amorphous SiO2 with 4.1 OH per nm², inhibitor layer of butyl(dimethylamino)dimethylsilane (bound by SiMe2(nBu)(NMe2) + H* → SiC6H15* + C2H7N), 1.45 nm² cell; optB88-vdW//r2SCAN+rVV10 (remark: r2SCAN+rVV10 missed its lab check on layers' densities and losses; one patch of a glass that a learned potential made; the slab has a lower form); reaction energy per added molecule (from 0 to 0.7 per nm²): -1.46 eV; reaction energy per added molecule (from 0.7 to 1.4 per nm²): -1.28 eV; reaction energy per added molecule (from 1.4 to 2.1 per nm²): -1.47 eV; reaction energy per added molecule (from 2.1 to 2.8 per nm²): -0.83 eV
adsorbate-free amorphous HfO₂, inhibitor layer of butanethiol (bound by BuSH → C4H9S* + H*), A = 1.19 nm² per cell; optB88-vdW//r2SCAN+rVV10 (remark: r2SCAN+rVV10 missed its lab check on layers' densities and losses; one more molecule would fit; one patch of a glass that a learned potential made); reaction energy per added molecule (from 0 to 0.8 per nm²): -2.11 eV; reaction energy per added molecule (from 0.8 to 1.7 per nm²): -1.71 eV
Cu(111) (clean surface), inhibitor layer of CF3COOH (bound by CF3COOH → C2O2F3* + ½ H2), A = 1.48 nm² per cell; rev-vdW-DF2//r2SCAN+rVV10 (remark: r2SCAN+rVV10 missed its lab check on layers' densities and losses); reaction energy per added molecule (from 0 to 0.7 per nm²): -0.62 eV; reaction energy per added molecule (from 0.7 to 1.3 per nm²): -0.68 eV; reaction energy per added molecule (from 1.3 to 2 per nm²): -0.66 eV; reaction energy per added molecule (from 2 to 2.7 per nm²): -0.65 eV; reaction energy per added molecule (from 2.7 to 3.4 per nm²): -0.66 eV; reaction energy per added molecule (from 3.4 to 4 per nm²): -0.78 eV
hydroxylated monoclinic ZrO2(-111), with 4.5 bridging OH per nm², inhibitor layer of bis(dimethylamino)dimethylsilane (bound by SiMe2(NMe2)2 + H* → SiC4H12N* + C2H7N), 1.33 nm² cell; HSE06-D3(BJ)//r2SCAN+rVV10 (remark: r2SCAN+rVV10 missed its lab check on layers' densities and losses); reaction energy per added molecule (from 0 to 0.8 per nm²): -1.72 eV; reaction energy per added molecule (from 0.8 to 1.5 per nm²): -2.06 eV; reaction energy per added molecule (from 1.5 to 2.3 per nm²): -1.66 eV; reaction energy per added molecule (from 2.3 to 3 per nm²): 0.34 eV
NH₂/NH-terminated amorphous Si₃N₄ (4.3 NH₂/nm², 4.3 NH/nm²), inhibitor layer of methanesulfonic acid (bound by MeSO3H + NH2* → CH3SO3* + NH3), A = 1.16 nm² per cell; r2SCAN+rVV10 (remark: this method missed its lab check on layers' densities and losses; one patch of a glass that a learned potential made; the slab has a lower form); reaction energy per added molecule (from 0 to 0.9 per nm²): -1.12 eV; reaction energy per added molecule (from 0.9 to 1.7 per nm²): -1.02 eV; reaction energy per added molecule (from 1.7 to 2.6 per nm²): -0.85 eV; reaction energy per added molecule (from 2.6 to 3.4 per nm²): -0.85 eV; reaction energy per added molecule (from 3.4 to 4.3 per nm²): -0.06 eV
pristine TiN(100), ordered monolayer of the amine C8H19N (R-NH2 → RNH2*, R = octyl); optB88-vdW on rev-vdW-DF2 geometries (remark: not checked against measurements; a small difference, which magnifies errors); reaction energy per added molecule (on going from 3.20 to 3.74 per nm², negative if favourable): -1.4 eV; reaction energy per added molecule (on going from 3.74 to 4.48 per nm², negative if favourable): -1.6 eV
a-Al₂O₃ (7.2 OH/nm²), inhibitor layer of 1,2-ethanedithiol (bound by ethanedithiol + OH* → C2H5S2* + H2O), A = 1.11 nm² per cell; rev-vdW-DF2//r2SCAN+rVV10 (remark: r2SCAN+rVV10 missed its lab check on layers' densities and losses; one patch of a glass that a learned potential made; the full layer is unfavourable at 200 °C and 100 Pa; the slab has a lower form); reaction energy per added molecule (from 1.8 to 2.7 per nm²): 0.18 eV; reaction energy per added molecule (from 2.7 to 3.6 per nm²): 0.52 eV
Ru(0001) (clean surface), inhibitor layer of butanoic acid (bound by nPrCOOH → C4H7O2* + ½ H2), A = 1.57 nm² per cell; optB88-vdW//r2SCAN+rVV10 (remark: r2SCAN+rVV10 missed its lab check on layers' densities and losses); reaction energy per added molecule (from 4.4 to 5.1 per nm²): -1.73 eV; reaction energy per added molecule (from 5.1 to 5.7 per nm²): -1.46 eV; reaction energy per added molecule (from 5.7 to 6.3 per nm²): -1.19 eV; reaction energy per added molecule (from 6.3 to 7 per nm²): 0.82 eV
anatase-type TiO₂ with a clean exposed (101) plane, ordered monolayer of the carboxylic acid C5H10O2 (R-COOH → RCOO* + H*, R = butyl, H* on a surface anion); rev-vdW-DF2 (remark: not checked against measurements; a small difference, which magnifies errors); reaction energy per added molecule (on going from 2.58 to 3.45 per nm², negative if favourable): -1.5 eV
bare Co(0001), ordered monolayer of the carboxylic acid C3H6O2 (R-COOH → RCOO* + ½ H2, R = ethyl); BEEF-vdW on rev-vdW-DF2 geometries (remark: not checked against measurements; a small difference, which magnifies errors); reaction energy per added molecule (on going from 3.81 to 4.76 per nm², negative if favourable): -1.1 eV; reaction energy per added molecule (on going from 4.76 to 5.44 per nm², negative if favourable): 0.2 eV
bare Mo(110), ordered monolayer of the phosphonic acid C12H24F3O3P (R-PO(OH)2 → RPO3H* + ½ H2, R = 12,12,12-trifluorododecyl); optB88-vdW on rev-vdW-DF2 geometries (remark: not checked against measurements; a small difference, which magnifies errors); reaction energy per added molecule (on going from 3.58 to 4.09 per nm², negative if favourable): -4.4 eV; reaction energy per added molecule (on going from 4.09 to 4.77 per nm², negative if favourable): -5.0 eV
disordered RuO2 layer on Ru(0001), with 3.8 OH per nm² (a model of ruthenium's native oxide), inhibitor layer of acetylacetone (enol) (bound by Hacac + OH* → C5H7O2* + H2O), 1.57 nm² cell; rev-vdW-DF2//r2SCAN+rVV10 (remark: r2SCAN+rVV10 missed its lab check on layers' densities and losses; its electronic state is in doubt; one patch of a glass that a learned potential made; sensitive to the site); reaction energy per added molecule (from 0 to 0.6 per nm²): -0.79 eV; reaction energy per added molecule (from 0.6 to 1.3 per nm²): -0.29 eV; reaction energy per added molecule (from 1.3 to 1.9 per nm²): -0.44 eV; reaction energy per added molecule (from 1.9 to 2.5 per nm²): 0.10 eV; reaction energy per added molecule (from 2.5 to 3.2 per nm²): 0.77 eV
a-WO₃ surface (4.1 OH nm⁻²) representing the native oxide of tungsten, inhibitor layer of butanethiol (bound by BuSH + OH* → C4H9S* + H2O), A = 1.46 nm² per cell; HSE06-D3(BJ)//r2SCAN+rVV10 (remark: r2SCAN+rVV10 missed its lab check on layers' densities and losses; one patch of a glass that a learned potential made; this layer may not form); reaction energy per added molecule (from 0 to 0.7 per nm²): -0.34 eV; reaction energy per added molecule (from 0.7 to 1.4 per nm²): -0.20 eV; reaction energy per added molecule (from 1.4 to 2 per nm²): 0.16 eV; reaction energy per added molecule (from 2 to 2.7 per nm²): 0.14 eV; reaction energy per added molecule (from 2.7 to 3.4 per nm²): 0.27 eV
adsorbate-free W(110) surface, ordered monolayer of the amine C12H27N (R-NH2 → RNH2*, R = dodecyl); rev-vdW-DF2 (remark: not checked against measurements; a small difference, which magnifies errors); reaction energy per added molecule (on going from 3.54 to 4.04 per nm², negative if favourable): -1.5 eV; reaction energy per added molecule (on going from 4.04 to 4.72 per nm², negative if favourable): -1.9 eV
Pt(111) (clean surface), inhibitor layer of butylphosphonic acid (bound by BuPO3H2 → PC4H10O3* + ½ H2), A = 1.67 nm² per cell; rev-vdW-DF2//r2SCAN+rVV10 (remark: r2SCAN+rVV10 missed its lab check on layers' densities and losses; the full layer is bonded otherwise than a lone molecule); reaction energy per added molecule (from 4.2 to 4.8 per nm²): -1.01 eV; reaction energy per added molecule (from 4.8 to 5.4 per nm²): 1.01 eV
Cu2O(100) with 5.6 bridging OH per nm² (a model of copper's native oxide), inhibitor layer of 3-hexyne (bound by hexyne + H* → C6H11*), 1.43 nm² cell; optB88-vdW//r2SCAN+rVV10 (remark: r2SCAN+rVV10 missed its lab check on layers' densities and losses; this layer may not form); reaction energy per added molecule (from 0 to 0.7 per nm²): -1.67 eV; reaction energy per added molecule (from 0.7 to 1.4 per nm²): -1.80 eV; reaction energy per added molecule (from 1.4 to 2.1 per nm²): -1.83 eV; reaction energy per added molecule (from 2.1 to 2.8 per nm²): -1.67 eV; reaction energy per added molecule (from 2.8 to 3.5 per nm²): -0.72 eV